At the DFT-r2SCAN level, monoclinic LiPr2C2N4F3 [C2/c] (evaluated at temperature T = 300 K) shows an a-axis lattice thermal conductivity of a single 100 nm grain of 1.9 W m-1 K-1, a single-grain lattice thermal conductivity κl (b axis, 100 nm grain) of 1.9 W m-1 K-1 and a κL ∥ c (within one 100 nm grain) of 1.9 W m-1 K-1.
According to DFT-r2SCAN, triclinic CuHo2Ge4O12 [P-1] (evaluated at temperature T = 600 K) has an a-axis lattice thermal conductivity of a single 100 nm grain of 1.8 W m-1 K-1, a single-grain lattice thermal conductivity κl (b axis, 100 nm grain) of 1.9 W m-1 K-1 and a κL ∥ c (within one 100 nm grain) of 1.8 W m-1 K-1.
According to DFT-r2SCAN, triclinic CuRu2P4O14 [P-1] (evaluated at temperature T = 300 K) has an a-axis lattice thermal conductivity of a single 100 nm grain of 3.7 W m-1 K-1, a single-grain lattice thermal conductivity κl (b axis, 100 nm grain) of 3.7 W m-1 K-1 and a κL ∥ c (within one 100 nm grain) of 2.6 W m-1 K-1.
According to r2SCAN+U, WOF3 [P212121] (at 300 K) has an a-axis lattice thermal conductivity of a single 100 nm grain of 1.5 W m-1 K-1, a single-grain lattice thermal conductivity κl (b axis, 100 nm grain) of 2.3 W m-1 K-1 and a κL ∥ c (within one 100 nm grain) of 1.9 W m-1 K-1.
At the r2SCAN+rVV10 level, hexagonal VCrS4 [P-6m2] (evaluated at temperature T = 300 K) shows an a-axis lattice thermal conductivity of a single 100 nm grain of 34 W m-1 K-1, a single-grain lattice thermal conductivity κl (b axis, 100 nm grain) of 34 W m-1 K-1 and a κL ∥ c (within one 100 nm grain) of 1.2 W m-1 K-1.
According to DFT-r2SCAN, tetragonal Bi2EuO4I [P4/mmm] (evaluated at temperature T = 300 K) has an a-axis lattice thermal conductivity of a single 100 nm grain of 6.9 W m-1 K-1, a single-grain lattice thermal conductivity κl (b axis, 100 nm grain) of 6.9 W m-1 K-1 and a κL ∥ c (within one 100 nm grain) of 0.82 W m-1 K-1.
At the r2SCAN+U level, tetragonal NbGaMnO6 [P42nm] (evaluated at temperature T = 600 K) shows an a-axis lattice thermal conductivity of a single 100 nm grain of 3.7 W m-1 K-1, a single-grain lattice thermal conductivity κl (b axis, 100 nm grain) of 3.7 W m-1 K-1 and a κL ∥ c (within one 100 nm grain) of 3.8 W m-1 K-1.
According to r2SCAN+U, monoclinic WMnBiO6 [Cc] (evaluated at temperature T = 600 K) has an a-axis lattice thermal conductivity of a single 100 nm grain of 1.5 W m-1 K-1, a single-grain lattice thermal conductivity κl (b axis, 100 nm grain) of 1.4 W m-1 K-1 and a κL ∥ c (within one 100 nm grain) of 1.1 W m-1 K-1.
At the DFT-r2SCAN level, Na2ZnPt2O6 [C2/m] (at 600 K) shows an a-axis lattice thermal conductivity of a single 100 nm grain of 4.4 W m-1 K-1, a single-grain lattice thermal conductivity κl (b axis, 100 nm grain) of 3.9 W m-1 K-1 and a κL ∥ c (within one 100 nm grain) of 1.3 W m-1 K-1.
According to DFT-r2SCAN, monoclinic VZrO4F [C2/m] (evaluated at temperature T = 300 K) has an a-axis lattice thermal conductivity of a single 100 nm grain of 2.8 W m-1 K-1, a single-grain lattice thermal conductivity κl (b axis, 100 nm grain) of 2.1 W m-1 K-1 and a κL ∥ c (within one 100 nm grain) of 2.6 W m-1 K-1.
At the DFT-r2SCAN level, monoclinic CuBSeS [Cc] (evaluated at temperature T = 300 K) shows an a-axis lattice thermal conductivity of a single 100 nm grain of 3.6 W m-1 K-1, a single-grain lattice thermal conductivity κl (b axis, 100 nm grain) of 3.2 W m-1 K-1 and a κL ∥ c (within one 100 nm grain) of 3.9 W m-1 K-1.
According to r2SCAN+rVV10, monoclinic ZnCa2SbAs [P21/m] (evaluated at temperature T = 300 K) has an a-axis lattice thermal conductivity of a single 100 nm grain of 1.2 W m-1 K-1, a single-grain lattice thermal conductivity κl (b axis, 100 nm grain) of 2.5 W m-1 K-1 and a κL ∥ c (within one 100 nm grain) of 0.96 W m-1 K-1.
At the r2SCAN+rVV10 level, orthorhombic SnNa2Cs3P3 [Cmce] (evaluated at temperature T = 300 K) shows an a-axis lattice thermal conductivity of a single 100 nm grain of 0.76 W m-1 K-1, a single-grain lattice thermal conductivity κl (b axis, 100 nm grain) of 0.85 W m-1 K-1 and a κL ∥ c (within one 100 nm grain) of 0.51 W m-1 K-1.
At the DFT-r2SCAN level, Ag2GaBO4 [I-4] (at 300 K) shows an a-axis lattice thermal conductivity of a single 100 nm grain of 1.5 W m-1 K-1, a single-grain lattice thermal conductivity κl (b axis, 100 nm grain) of 1.5 W m-1 K-1 and a κL ∥ c (within one 100 nm grain) of 1.0 W m-1 K-1.
According to DFT-r2SCAN, tetragonal Zn2GeSiAs4 [I-4] (evaluated at temperature T = 600 K) has an a-axis lattice thermal conductivity of a single 100 nm grain of 4.6 W m-1 K-1, a single-grain lattice thermal conductivity κl (b axis, 100 nm grain) of 4.6 W m-1 K-1 and a κL ∥ c (within one 100 nm grain) of 4.0 W m-1 K-1.
At the DFT-r2SCAN level, Na2MnCr2Se6 [C2/m] (at 300 K) shows an a-axis lattice thermal conductivity of a single 100 nm grain of 3.8 W m-1 K-1, a single-grain lattice thermal conductivity κl (b axis, 100 nm grain) of 3.3 W m-1 K-1 and a κL ∥ c (within one 100 nm grain) of 1.1 W m-1 K-1.
At the DFT-r2SCAN level, rhombohedral InY3O6 [R-3] (evaluated at temperature T = 300 K) shows an a-axis lattice thermal conductivity of a single 100 nm grain of 6.6 W m-1 K-1, a single-grain lattice thermal conductivity κl (b axis, 100 nm grain) of 6.6 W m-1 K-1 and a κL ∥ c (within one 100 nm grain) of 6.0 W m-1 K-1.
At the r2SCAN+U level, monoclinic MnNaRb2O4 [P21/m] (evaluated at temperature T = 300 K) shows an a-axis lattice thermal conductivity of a single 100 nm grain of 0.67 W m-1 K-1, a single-grain lattice thermal conductivity κl (b axis, 100 nm grain) of 0.72 W m-1 K-1 and a κL ∥ c (within one 100 nm grain) of 0.63 W m-1 K-1.
According to r2SCAN+U, CrAlMnO4 spinel [Imma] (evaluated at temperature T = 600 K) has an a-axis lattice thermal conductivity of a single 100 nm grain of 7.8 W m-1 K-1, a single-grain lattice thermal conductivity κl (b axis, 100 nm grain) of 8.6 W m-1 K-1 and a κL ∥ c (within one 100 nm grain) of 7.1 W m-1 K-1.
According to DFT-r2SCAN, trigonal AlGeP [P3m1] (evaluated at temperature T = 300 K) has an a-axis lattice thermal conductivity of a single 100 nm grain of 24 W m-1 K-1, a single-grain lattice thermal conductivity κl (b axis, 100 nm grain) of 24 W m-1 K-1 and a κL ∥ c (within one 100 nm grain) of 7.7 W m-1 K-1.
According to DFT-r2SCAN, orthorhombic HfInMnS3 [Cmcm] (evaluated at temperature T = 300 K) (remark: metallic, and in good metals electrons carry most of the heat; the lattice part leaves out scattering by electrons, so may be too high) has an a-axis lattice thermal conductivity of a single 100 nm grain of 1.1 W m-1 K-1, a single-grain lattice thermal conductivity κl (b axis, 100 nm grain) of 0.23 W m-1 K-1 and a κL ∥ c (within one 100 nm grain) of 0.82 W m-1 K-1.
According to r2SCAN+rVV10, rhombohedral AlSiSe [R-3m] (evaluated at temperature T = 600 K) has an a-axis lattice thermal conductivity of a single 100 nm grain of 10 W m-1 K-1, a single-grain lattice thermal conductivity κl (b axis, 100 nm grain) of 10 W m-1 K-1 and a κL ∥ c (within one 100 nm grain) of 0.64 W m-1 K-1.
According to r2SCAN+rVV10, monoclinic InCuSrSe3 [P21/m] (evaluated at temperature T = 300 K) has an a-axis lattice thermal conductivity of a single 100 nm grain of 0.83 W m-1 K-1, a single-grain lattice thermal conductivity κl (b axis, 100 nm grain) of 1.6 W m-1 K-1 and a κL ∥ c (within one 100 nm grain) of 0.94 W m-1 K-1.
At the DFT-r2SCAN level, triclinic TiLi2Cs2O4 [P-1] (evaluated at temperature T = 300 K) shows an a-axis lattice thermal conductivity of a single 100 nm grain of 1.0 W m-1 K-1, a single-grain lattice thermal conductivity κl (b axis, 100 nm grain) of 1.0 W m-1 K-1 and a κL ∥ c (within one 100 nm grain) of 0.72 W m-1 K-1.
According to r2SCAN+rVV10, defect chalcopyrite Ga2HgTe4 (evaluated at temperature T = 600 K) has an a-axis lattice thermal conductivity of a single 100 nm grain of 0.62 W m-1 K-1, a single-grain lattice thermal conductivity κl (b axis, 100 nm grain) of 0.62 W m-1 K-1 and a κL ∥ c (within one 100 nm grain) of 0.60 W m-1 K-1.
According to r2SCAN+U, MgCoPdO4 [Imma] (at 300 K) has an a-axis lattice thermal conductivity of a single 100 nm grain of 10 W m-1 K-1, a single-grain lattice thermal conductivity κl (b axis, 100 nm grain) of 14 W m-1 K-1 and a κL ∥ c (within one 100 nm grain) of 8.4 W m-1 K-1.
At the DFT-r2SCAN level, farringtonite Mg3P2O8 (evaluated at temperature T = 300 K) shows an a-axis lattice thermal conductivity of a single 100 nm grain of 7.2 W m-1 K-1, a single-grain lattice thermal conductivity κl (b axis, 100 nm grain) of 4.1 W m-1 K-1 and a κL ∥ c (within one 100 nm grain) of 6.2 W m-1 K-1.
According to DFT-r2SCAN, tetragonal La2NHTe [I-4m2] (evaluated at temperature T = 600 K) has an a-axis lattice thermal conductivity of a single 100 nm grain of 2.7 W m-1 K-1, a single-grain lattice thermal conductivity κl (b axis, 100 nm grain) of 2.7 W m-1 K-1 and a κL ∥ c (within one 100 nm grain) of 1.0 W m-1 K-1.
At the DFT-r2SCAN level, monoclinic Ti2La2O7 (evaluated at temperature T = 300 K) shows an a-axis lattice thermal conductivity of a single 100 nm grain of 2.3 W m-1 K-1, a single-grain lattice thermal conductivity κl (b axis, 100 nm grain) of 1.7 W m-1 K-1 and a κL ∥ c (within one 100 nm grain) of 0.99 W m-1 K-1.
According to DFT-r2SCAN, beta-Ca3N2 (evaluated at temperature T = 600 K) has an a-axis lattice thermal conductivity of a single 100 nm grain of 2.9 W m-1 K-1, a single-grain lattice thermal conductivity κl (b axis, 100 nm grain) of 2.9 W m-1 K-1 and a κL ∥ c (within one 100 nm grain) of 3.4 W m-1 K-1.
At the r2SCAN+rVV10 level, Sr2Ca2SbAsO [I4mm] (at 300 K) shows an a-axis lattice thermal conductivity of a single 100 nm grain of 3.3 W m-1 K-1, a single-grain lattice thermal conductivity κl (b axis, 100 nm grain) of 3.3 W m-1 K-1 and a κL ∥ c (within one 100 nm grain) of 1.3 W m-1 K-1.
According to r2SCAN+rVV10, SrSe2 [I4/mcm] (at 600 K) has an a-axis lattice thermal conductivity of a single 100 nm grain of 1.5 W m-1 K-1, a single-grain lattice thermal conductivity κl (b axis, 100 nm grain) of 1.5 W m-1 K-1 and a κL ∥ c (within one 100 nm grain) of 1.2 W m-1 K-1.